Calculations on gaseous SnMe3Cl (name: chlorotrimethyltin) with ωB97M-V without VV10//ωB97X-D3(BJ) yield a μ_tot of 3.31 D.

With RPBE, we obtain for C49 hafnium disilicide (remark: not checked against measurements) a spin-summed Fermi surface area of 14.3 Å⁻², an average Fermi velocity of 6.61 ×10⁵ m/s and a density of states at the Fermi level of 0.243 states/(eV atom).